{"compound": "W2ZnLa2Ba2O12", "space_group": "#148", "method": "OFR2", "harmonic mean of the directional hole effective masses [m_0]": 2.620}
{"compound": "Na2BaGeSSe3", "space_group": "#8", "system": "biaxial ε∥ = -1%, (001) plane", "method": "GLLB-SC", "harmonic mean of the directional hole effective masses [m_0]": 1.142}
{"compound": "C14H16Cl2N2O6", "space_group": "#2", "system": "under 8 GPa", "method": "rVV10", "remark": "doubtful", "harmonic mean of the directional hole effective masses [m_0]": 2.885}
{"compound": "CdSn3S4", "space_group": "#215", "method": "TASK", "harmonic mean of the directional hole effective masses [m_0]": 0.701, "median energy of optical excitations [eV]": 5.204}
{"compound": "C4H6O2S2", "space_group": "#2", "method": "rVV10", "harmonic mean of the directional hole effective masses [m_0]": 6.550}
{"compound": "HfCo2NiO6", "space_group": "#146", "system": "biaxial ε∥ = +1.6%, (0001) plane", "method": "PBEsol", "remark": "doubtful", "harmonic mean of the directional hole effective masses [m_0]": 4.772, "largest on-site spin moment [μB]": 1.452, "strain-induced change in total energy [meV per atom]": 4.561}
{"compound": "InScZnO4", "space_group": "R3m", "system": "-2% biaxial strain in the (0001) plane", "method": "PBEsol", "harmonic mean of the directional hole effective masses [m_0]": 1.572, "strain-induced change in total energy [meV per atom]": 11.64, "mean in-plane stress (negative in compression) [GPa]": -7.272}
{"compound": "TaRbBr6", "space_group": "#166", "method": "r²SCAN", "remark": "doubtful: two programs disagree under PBEsol", "harmonic mean of the directional hole effective masses [m_0]": 1.395}
{"compound": "AsS", "space_group": "#15", "system": "under 1.5 GPa", "method": "rev-vdW-DF2", "harmonic mean of the directional hole effective masses [m_0]": 0.622}
{"compound": "SnC2O4", "space_group": "C2/c", "method": "rev-vdW-DF2", "remark": "doubtful", "harmonic mean of the directional hole effective masses [m_0]": 1.414}
{"compound": "C4Br2F6Te", "space_group": "#15", "system": "under 3 GPa", "method": "rev-vdW-DF2", "harmonic mean of the directional hole effective masses [m_0]": 1.532}
{"compound": "TlLi2ICl2", "space_group": "#121", "method": "AM05", "harmonic mean of the directional hole effective masses [m_0]": 1.190}
{"compound": "Ga4TeS3", "space_group": "Pm", "system": "+3.38% shear strain between [100] and [010]", "method": "r2SCAN+D3(BJ)", "harmonic mean of the directional hole effective masses [m_0]": 0.431, "strain-induced change in total energy [meV per atom]": 3.233, "τ_shear [GPa]": 1.275}
{"compound": "PbMnWO6", "space_group": "P312", "method": "BEEF-vdW", "harmonic mean of the directional hole effective masses [m_0]": 0.637, "largest on-site spin moment [μB]": 2.774}
{"compound": "C5H5Cl3Ti", "space_group": "#11", "system": "under 1.5 GPa", "method": "r²SCAN", "remark": "doubtful", "harmonic mean of the directional hole effective masses [m_0]": 3.926}
{"compound": "B5P2AsSb2", "space_group": "#160", "system": "R3m-ordered, unlike-pair fraction 12%", "method": "PBEsol", "remark": "doubtful: the gap is so narrow that the bands may be inverted", "harmonic mean of the directional hole effective masses [m_0]": 0.261}
{"compound": "C7H8O2Te", "space_group": "#2", "method": "rev-vdW-DF2", "harmonic mean of the directional hole effective masses [m_0]": 2.214}
{"compound": "ZrTeBrI", "space_group": "#160", "method": "HLE17", "harmonic mean of the directional hole effective masses [m_0]": 1.178}
{"compound": "WHfO5", "space_group": "#12", "system": "Cm-ordered, unlike-pair fraction 86%", "method": "r²SCAN", "remark": "doubtful", "harmonic mean of the directional hole effective masses [m_0]": 2.131}
{"compound": "AuCd2GaS4", "space_group": "I-42m", "method": "PBEsol", "remark": "doubtful: the gap is so narrow that the bands may be inverted", "harmonic mean of the directional hole effective masses [m_0]": 0.166}
{"compound": "FeCaSrN2", "space_group": "#12", "system": "-2.25% strain applied along the [100] axis", "method": "PBEsol", "harmonic mean of the directional hole effective masses [m_0]": 0.922, "largest on-site spin moment [μB]": 2.083, "strain-induced change in total energy [meV per atom]": 1.151, "uniaxial stress (+ tensile, − compressive) [GPa]": -0.816}
{"compound": "PtNiO4", "space_group": "#164", "system": "-2% strain applied along the [0001] axis", "method": "TM", "remark": "doubtful: the gap is so narrow that the bands may be inverted", "harmonic mean of the directional hole effective masses [m_0]": 2.343}
{"compound": "C10H6Se2", "space_group": "#2", "system": "under 1.5 GPa", "method": "r2SCAN+rVV10", "harmonic mean of the directional hole effective masses [m_0]": 1.621}
{"compound": "C28H22O2S4", "space_group": "#14", "system": "under 2 GPa", "method": "HLE17", "harmonic mean of the directional hole effective masses [m_0]": 1.560}
{"compound": "C6H6N2O2Te", "space_group": "#2", "system": "biaxial ε∥ = -1%, (001) plane", "method": "rVV10", "harmonic mean of the directional hole effective masses [m_0]": 2.139, "strain-induced change in total energy [meV per atom]": 0.157, "mean in-plane stress (negative in compression) [GPa]": -0.152}
{"compound": "Na3Eu3Sb2Bi", "space_group": "P-62m", "method": "HSE06", "harmonic mean of the directional hole effective masses [m_0]": 0.196, "largest on-site spin moment [μB]": 6.740}
{"compound": "NaLiSc2S4", "space_group": "P3m1", "system": "-1.5% biaxial strain in the (0001) plane", "method": "r²SCAN", "harmonic mean of the directional hole effective masses [m_0]": 0.527, "strain-induced change in total energy [meV per atom]": 4.357, "mean in-plane stress (negative in compression) [GPa]": -2.425}
{"compound": "pyrite-type PtN2", "system": "biaxial ε∥ = -0.8%, (001) plane", "method": "PBEsol", "remark": "doubtful", "harmonic mean of the directional hole effective masses [m_0]": 0.274}
{"compound": "W2AlLiO8", "space_group": "#164", "method": "PBEsol", "remark": "doubtful", "harmonic mean of the directional hole effective masses [m_0]": 2.146}
{"compound": "Al7NSb6", "space_group": "I-4m2", "method": "MS0", "harmonic mean of the directional hole effective masses [m_0]": 0.243}
{"compound": "NaKRbSb", "space_group": "#187", "method": "PBEsol", "harmonic mean of the directional hole effective masses [m_0]": 0.691}
{"compound": "Bi7SbTe12", "space_group": "#6", "method": "r2SCAN+rVV10", "harmonic mean of the directional hole effective masses [m_0]": 0.365}